Computed values

ScSmSe3 (Cmcm)
functional: DFT-HSE06
remark: 4f levels left out
theoretical band gap: 0.86 eV